Simulation summary

crystal  symmetry  case  theory  remark  result  measured
fcc Ni  -  ferromagnetic (111) planes stacked antiferromagnetically  DFT (PBE)  -  largest atomic spin magnetic moment 0.269 μB; E − E(FM start) 52.79 meV per Ni atom  Ni (fcc, Fm-3m): ordered moment = 0.6 μB (for Ni, 0 K, neutron diffraction)
Mg3Cd3S5Se  P3m1  lattice parameters set to Mg3Zn3S5Se values  revPBE  -  electron band mass 0.21 m_e  -
ordered Sc0.5In0.5N  P4/mmm  -  DFT (LDA)  -  electron band mass 0.09 m_e  -
wurtzite BP  P6_3mc  -  revPBE+D3(BJ)  -  bulk modulus 176 GPa  BP (F-43m): bulk modulus = 173 GPa
Li3Bi  P6_3/mmc  uniaxially strained by +2.4% along [11-20]  GW (G0W0 from PBE)  -  calculated band gap Eg 0.8 eV  unstrained Li3Bi (Fm-3m): band gap = 0.7 eV (thermal gap)
CdMnTe2  R3m  -  DFT (r2SCAN)  not the ground state; doubtful: it includes the strain energy of another functional's geometry  energy difference ΔE with respect to the Pmn21 phase -0.57 meV atom⁻¹  -
W3MnCo4P4  Pm  biaxially strained by +0.8% in the (010) plane  DFT (PBEsol)  doubtful  strain perpendicular to the (010) plane -0.967 %  -
Rh3Si2  P-3m1  +2% biaxial strain in the (0001) plane  LAK  -  mean density of states in a window of roughly ±0.2 eV centred on EF 0.241 states/eV per atom; strain energy 10.19 meV atom⁻¹; avg. in-plane stress (+ = tension) 5.781 GPa  -
PdPtGeSi  Pm  P = 5 GPa  DFT (PBEsol)  -  a 5.632 angstrom; cell length b 3.538 angstrom; c 6.000 angstrom; ρ 11.17 g/cm^3; average nearest-neighbour interatomic distance 2.446 angstrom; shortest Ge–neighbor distance in the first coordination shell 2.468 angstrom  -
ordered Mg0.5Hg0.5Se  R3m  biaxially strained by +0.8% in the (0001) plane  MACE-MPA-0 (machine-learned potential)  -  volume 29 Å³/atom  -
CaAgOF  P4/nmm  lattice parameters set to PbAgOF values  PBE0@PBE  -  calculated band gap Eg 1.9 eV  -
Li2ZrWO6  R3  -  PBE0@PBE  -  calculated band gap Eg 5.8 eV  -
TlI  -  sheet, +1.5% biaxial strain in its plane  DFT (r2SCAN)  -  average nearest-neighbour interatomic distance 3.275 angstrom; distance between the outermost atomic planes 3.414 angstrom; shortest Tl–neighbor distance in the first coordination shell 3.275 angstrom; distance from thallium to the furthest atom in its first coordination sphere 3.565 angstrom  -
BaV2B2O7  Cmcm  -  DFT (r2SCAN)  -  largest atomic spin magnetic moment 1.770 μB  -
CuAu-type Ga0.5In0.5As  -  biaxially strained by +1% in the (001) plane  DFT (r2SCAN)  -  calculated Eg^dir 0.244 eV  Ga0.5In0.5As (alloy, F-43m): band gap = 0.72 eV (polycrystal, 300 K, direct, n = 5e16 to 2.5e18 cm-3, photoconductivity)
Sn2SSe3  C2/m  +2% biaxial strain in the (100) plane  HSE06@PBE  -  calculated band gap Eg 0.9 eV  -